Simulation summary

Fe in Im-3m, cleavage on the (100) plane, cut between atomic planes 1.39 Å apart
functional: PBEsol
cohesive stress at a rigid separation of 0.15 Å: 19.7 GPa
cohesive stress at a rigid separation of 0.3 Å: 32.2 GPa
cohesive stress at a rigid separation of 0.45 Å: 38.8 GPa
cohesive stress at a rigid separation of 0.6 Å: 41.1 GPa
cohesive stress at a rigid separation of 0.8 Å: 39.1 GPa
cohesive stress at a rigid separation of 1.05 Å: 31.3 GPa

the gas-phase dissociative ionization e⁻ + InCl2(Me-amd) → InCl2 + Me-amd⁺ (rearranged) + 2 e⁻, Me-amd: N,N'-dimethylacetamidinato
functional: PBE0-D3(BJ)//ωB97X-D3(BJ)
remark: not checked against measurements
thermochemical reaction threshold ΔE(0 K): 11.55 eV

beta-trisilicon tetranitride, silicon–nitrogen divacancy (VSi–VN), N site, CN = 3 (Si), d_avg = 1.73 Å, M = 0 μB (q = -1), 1 μB (q = -2), metastable at q = -1
functional: HSE06
remark: a lower electronic state was found; one charge is never the lowest (negative U); such values missed their lab check
luminescence band width at 0 K for capture of an electron by the defect with charge -1: 0.48 eV

loss of one Cl atom from adsorbed BH2Cl to the Ni(111) surface, leaving BH2* and Cl*
functional: harmonic transition-state theory on rev-vdW-DF2
remark: this method missed its lab check on barriers
base-10 logarithm of the forward reaction rate constant in s⁻¹ at 200 °C: 10.2
base-10 logarithm of the forward reaction rate constant in s⁻¹ at 300 °C: 10.7
base-10 logarithm of the forward reaction rate constant in s⁻¹ at 400 °C: 11.1
log10 of the reverse reaction rate per site in s⁻¹ at unit coverages and 300 °C: 7.2
reactive sticking coefficient at 300 °C (log10): 0.0

NbBr4 adsorbed on Si-terminated NbSi2(10-12)
functional: rev-vdW-DF2
remark: this method missed its lab check on binding energies
Gibbs adsorption energy within the harmonic approximation at 200 °C and 10 Pa: -1.87 eV
Gibbs adsorption energy within the harmonic approximation at 300 °C and 10 Pa: -1.57 eV
Gibbs adsorption energy within the harmonic approximation at 400 °C and 10 Pa: -1.28 eV

amorphous oxide of In and Zn in the atomic ratio 1:2, Zn atom (bonded to 4 O at 1.94 to 2.05 Å), quenched sample no. 1, free of defects
functional: r²SCAN
remark: such values missed their lab check; a learned potential made the glass
C_Q(⁶⁷Zn): 19.8 MHz
quadrupole asymmetry parameter η: 0.34

aluminium nitride, Ni interstitial (Ni_i), neutral defects, 1 × 10²⁰ cm⁻³, 300 K, RTA
functional: PBEsol (partly with r2SCAN force constants) + T-matrix and Boltzmann transport
remark: the same calculation in r2SCAN missed its lab check
frequency below which phonons contribute 50% of κ_L: 3.6 THz
phonon mean free path at 50% cumulative thermal conductivity: 170 nm

O-site vacancy in amorphous quaternary In–Ga–Zn–O, In:Ga:Zn = 2:3:1, 174-atom supercell, sample 1
functional: r2SCAN + transition-state theory
remark: a learned potential made the glass; not checked against measurements
activation energy of the defect's diffusivity at charge +2, 100 to 400 °C: 1.69 eV
lg(D_0 / cm² s⁻¹), charge state +2, Arrhenius fit over 100–400 °C: -0.8

zinc telluride, P interstitial (P_i), chemical potentials referenced to the elemental phases
functional: HSE06
remark: a lower state may be missing; not checked against measurements
energy of defect formation with the Fermi level at the gap centre: 3.11 eV
most stable charge state with the Fermi level at midgap: -1 e
defect formation energy of the +1 charge state for E_F at the valence band edge: 2.32 eV
defect formation energy of the -1 charge state for E_F at the valence band edge: 4.27 eV

gaseous FeO2, name: iron dioxide
functional: ωB97M-V//ωB97X-D3(BJ)
remark: a ground state's spin is unsure
O 2p component of the MO hosting the attached electron after geometry relaxation of the anion: 89 %
Fe 3d component of the MO hosting the attached electron after geometry relaxation of the anion: 8 %
root-mean-square radius of the excess electron's orbital at the optimized anion geometry: 1.2 Å

polar orthorhombic (Pca21) Hf0.5Zr0.5O2 with Sc on 6.25% of the cation sites, compensating vacancies on 1.56% of the O sites and uncompensated vacancies on 3.12% of the O sites, stress-free, one quasi-random Hf15Zr15Sc2O61 cell
functional: r2SCAN+rVV10
volume per cation site: 33.38 Å^3
mean polar shift of the anions from ideal fluorite positions: 0.278 Å

the reaction CH2* → CH* + H* on Si-terminated C54-TiSi2(111)
functional: harmonic transition-state theory on RPBE//rev-vdW-DF2
base-10 logarithm of the forward reaction rate constant in s⁻¹ at 200 °C: 7.2
base-10 logarithm of the forward reaction rate constant in s⁻¹ at 300 °C: 8.2
base-10 logarithm of the forward reaction rate constant in s⁻¹ at 400 °C: 9.0
log10 of the reverse reaction rate per site in s⁻¹ at unit coverages and 300 °C: 7.9

gas-phase ion-pair formation e⁻ + SnCl3(OEt) → SnCl2(OEt)⁺ + Cl⁻ + e⁻
functional: B2GP-PLYP-D3(BJ)//ωB97X-D3(BJ)
remark: not checked against measurements
thermochemical reaction threshold ΔE(0 K): 8.20 eV

α-quartz SiO2 in P3221, C on Si's site next to interstitial Na, charge +1, atom: Na with 6 O at 2.18 to 2.49 Å and 1 C at 2.72 Å, part of the defect
functional: PBEsol ΔSCF on r2SCAN geometries
remark: such values missed their lab check, which had only other elements
Na 1s XPS chemical shift vs. interstitial Na (q = +1): -0.15 eV

hydroxylated alpha-Al2O3 (0001) carrying 15.3 × 10¹⁴ bridging OH/cm², band of the Si-O stretch of O bonded to two Al and Si (one mode per cell) at the reacting site after the step O-H* + SiCl4 → O-SiCl3* + HCl, 1.4 nm² supercell
functional: PBEsol
remark: the product may have lower forms
average length of the stretching bonds: 1.591 Å

cyclo[C(CHCH2)CCCHCH]* on Ru(10-15)
functional: rev-vdW-DF2
shortest C–Ru bond length between adsorbate and surface: 2.02 Å
length of the longest C-C bond within the adsorbed species: 1.47 Å

Si3Ge (P-4m2) with Ga on 3.12% of the Ge sites (3.8×10²⁰ cm⁻³), ordered alloy, periodic array of neutral dopants, at the undoped r2SCAN lattice, no spin-orbit coupling
functional: LAK on r2SCAN geometries
remark: not checked against measurements
Fermi energy measured down from the top of the valence band in the dopant-free host with as many holes and a uniform neutralizing background: 0.182 eV

amorphous indium gallium zinc oxide with an atomic ratio of In:Ga:Zn = 5:1:6, O atom (bonded to 4 In; 3.16 Å from the defect) at an O vacancy holding one H (charge +1; as H on metal; the missing O was bonded to 2 In and 2 Zn; nearest metals Zn at 2.2 Å, In at 2.2 Å, Zn at 2.6 Å, Zn at 2.6 Å and In at 2.7 Å)
functional: LAK on r2SCAN geometries
remark: such values missed their lab check; a learned potential made the glass
¹⁷O NMR quadrupolar coupling parameter C_Q: 3.67 MHz

wolfram in Im-3m, stretched along [100] with all other stress components relaxed to a constant 4 GPa hydrostatic pressure, stress and strain in excess of their hydrostatic values
functional: r²SCAN
[010] lateral strain at a longitudinal tensile strain of 1%: -0.3 %
[010] lateral strain at a longitudinal tensile strain of 2.5%: -0.7 %
[010] lateral strain at a longitudinal tensile strain of 5%: -1.3 %
[010] lateral strain at a longitudinal tensile strain of 7.5%: -2.0 %
[010] lateral strain at a longitudinal tensile strain of 10%: -2.8 %
[010] lateral strain at a longitudinal tensile strain of 12.5%: -3.6 %

polar orthorhombic (Pca21) HfO2 with La on 6.25% of the cation sites and Ta on 6.25% of the cation sites, (001) film at +2% biaxial strain, one quasi-random Hf28La2Ta2O64 cell, single domain, axis 1 the long one and 3 along the polarization as counted from fluorite
functional: r²SCAN
remark: not checked against measurements
e33: -2.69 C m⁻²
e31: -5.08 C m⁻²
e32: -2.60 C m⁻²
e15: -0.88 C m⁻²
e24: 0.13 C m⁻²

CF4 adsorbed on fluorinated monoclinic ZrO2(-111), with 18.0 F per nm², coverage 0.75 per nm², intact
functional: ωB97M-V//r2SCAN+rVV10
remark: not checked against measurements; the surface is metastable, as it has a lower form
energy of adsorption, negative when adsorption is favorable: -0.29 eV

wurtzite Al0.67Sc0.33N with Ti on 2.08% of the cation sites and C on 2.08% of the anion sites, relaxed lattice parameters and positions (zero stress), one Al31Sc16TiCN47 SQS, no configurational averaging
functional: r2SCAN+rVV10
mean Born effective charge of nitrogen at right angles to the c axis: -2.78 e
Z*_33(N), mean, with axis 3 along c: -2.94 e
mean Born effective charge of carbon at right angles to the c axis: -3.05 e
Z*_33(C), mean, with axis 3 along c: -2.96 e

gaseous BEt, name: ethylboron
functional: binary-encounter-Bethe (BEB) theory on Hartree-Fock orbitals with an ωB97M-V threshold
remark: not checked against measurements
total cross section for ionization by electron impact at 70 eV: 7.70 Å²
total cross section for ionization by electron impact at 100 eV: 7.38 Å²
total cross section for ionization by electron impact at 200 eV: 5.72 Å²
total cross section for ionization by electron impact at 500 eV: 3.29 Å²
total cross section for ionization by electron impact at 1000 eV: 1.98 Å²

amorphous indium gallium zinc oxide with an atomic ratio of In:Ga:Zn = 2:2:1, O atom (bonded to 3 In and 1 Ga at 1.96 to 2.22 Å), quenched sample no. 7, free of defects
functional: r²SCAN
remark: such values missed their lab check; a learned potential made the glass; the sign means little, as η is near 1
¹⁷O NMR quadrupolar coupling parameter C_Q: 1.95 MHz
quadrupole asymmetry parameter η: 0.96